{"formula": "alpha-Ga2O3", "sg": "R-3c", "case": "interstitial Ti atom (Ti_i), atoms exchanged with reservoirs of the pure elements", "xc": "rev-vdW-DF2 with HSE06 band edges", "remark": "a lower state may be missing; the guest may have taken a host atom's site; an unsure finite-size correction; not checked against measurements", "defect formation energy at mid-gap [eV]": -3.22, "preferred defect charge q with the electron chemical potential at mid-gap [e]": 4}
{"formula": "tetragonal HfO2", "sg": "P4_2/nmc", "case": "interstitial Li atom (Li_i), atoms exchanged with reservoirs of the pure elements", "xc": "rev-vdW-DF2 with HSE06 band edges", "remark": "a lower state may be missing; not checked against measurements", "defect formation energy at mid-gap [eV]": -0.45, "preferred defect charge q with the electron chemical potential at mid-gap [e]": 1}
{"formula": "tetragonal GeSi3", "sg": "P-4m2", "case": "Na-for-Si substitution (NaSi), chemically ordered alloy, 2g lattice site, coordination shell of 2 Si and 2 Ge with mean radius 2.38 Å, atoms exchanged with the pure elemental phases", "xc": "r2SCAN with HSE06 band edges", "remark": "not converged with the cell's size; not checked against measurements", "defect formation energy at mid-gap [eV]": 3.48, "preferred defect charge q with the electron chemical potential at mid-gap [e]": 0.00}
{"formula": "rhombohedral TiBaO3", "case": "F-for-O substitution (FO), atoms exchanged with reservoirs of the pure elements", "xc": "HSE06", "remark": "not checked against measurements", "defect formation energy at mid-gap [eV]": -1.99, "preferred defect charge q with the electron chemical potential at mid-gap [e]": 1, "E_form at the VBM (q = +1) [eV]": -4.13, "E_form at the VBM (q = 0) [eV]": -0.56}
{"formula": "B-Ta2O5", "sg": "C2/c", "case": "interstitial B atom (B_i), atoms exchanged with reservoirs of the pure elements", "xc": "rev-vdW-DF2 with HSE06 band edges", "remark": "a lower state may be missing; not checked against measurements", "defect formation energy at mid-gap [eV]": -3.21, "preferred defect charge q with the electron chemical potential at mid-gap [e]": 3}
{"formula": "ZrO2", "sg": "P42/nmc", "case": "interstitial Al, with the pure elements as reservoirs", "xc": "rev-vdW-DF2 with HSE06 band edges", "remark": "a lower state may be missing; not checked against measurements", "defect formation energy at mid-gap [eV]": -1.15, "preferred defect charge q with the electron chemical potential at mid-gap [e]": 3}
{"formula": "zinc-blende GeSi", "case": "Fe-for-Si substitution (FeSi), atoms exchanged with reservoirs of the pure elements", "xc": "rev-vdW-DF2 with HSE06 band edges", "remark": "not checked against measurements", "defect formation energy at mid-gap [eV]": 2.18, "preferred defect charge q with the electron chemical potential at mid-gap [e]": -1}
{"formula": "cubic BN", "sg": "F-43m", "case": "Ga-for-B substitution (GaB), atoms exchanged with reservoirs of the pure elements", "xc": "HSE06", "remark": "not checked against measurements", "defect formation energy at mid-gap [eV]": 4.72, "preferred defect charge q with the electron chemical potential at mid-gap [e]": 0.00, "E_form at the VBM (q = 0) [eV]": 4.72}
{"formula": "rhombohedral YOF", "sg": "R-3m", "case": "interstitial As, with the pure elements as reservoirs", "xc": "r2SCAN with HSE06 band edges", "remark": "a lower state may be missing; the guest may have taken a host atom's site; an unsure finite-size correction; not checked against measurements", "defect formation energy at mid-gap [eV]": 6.58, "preferred defect charge q with the electron chemical potential at mid-gap [e]": 3}
{"formula": "cubic Sc2O3", "sg": "Ia-3", "case": "interstitial Al atom (Al_i), atoms exchanged with reservoirs of the pure elements", "xc": "HSE06", "remark": "a lower state may be missing; not checked against measurements", "defect formation energy at mid-gap [eV]": -0.27, "preferred defect charge q with the electron chemical potential at mid-gap [e]": 3, "E_form at the VBM (q = +3) [eV]": -8.86, "E_form at the VBM (q = +1) [eV]": 0.53, "E_form at the VBM (q = 0) [eV]": 5.24}
{"formula": "CuAu-ordered AlGaAs2", "case": "Ba-for-Ga substitution (BaGa), atomically ordered alloy, each species in equilibrium with its pure elemental phase", "xc": "HSE06", "remark": "not checked against measurements", "defect formation energy at mid-gap [eV]": 1.55, "preferred defect charge q with the electron chemical potential at mid-gap [e]": -1, "E_form at the VBM (q = 0) [eV]": 1.81, "E_form at the VBM (q = -1) [eV]": 2.47}
{"formula": "monoclinic Al7ScN8", "sg": "Cm", "case": "interstitial Cr atom (Cr_i), atomically ordered alloy, each species in equilibrium with its pure elemental phase", "xc": "r2SCAN with HSE06 band edges", "remark": "a lower state may be missing; an unsure finite-size correction; not checked against measurements", "defect formation energy at mid-gap [eV]": 4.82, "preferred defect charge q with the electron chemical potential at mid-gap [e]": 2}